Simulation summary

CsCdCl2Br (space group P4/mmm, tetragonal) by B3LYP → cell volume per atom 32.7 Å³ per atom
Ra2ZnSeO6 (space group Fm-3m, cubic) by PET-MAD-S 1.6 (machine-learned potential) → cell volume per atom 13.1 Å³ per atom
ordered Cs0.5Na0.5MgAs0.5P0.5 (space group Imm2, orthorhombic) by DFT (PBEsol) → cell volume per atom 27.4 Å³ per atom
Al3Ga2N4As (space group R3m, rhombohedral) by hybrid DFT (HSE06) → cell volume per atom 13.3 Å³ per atom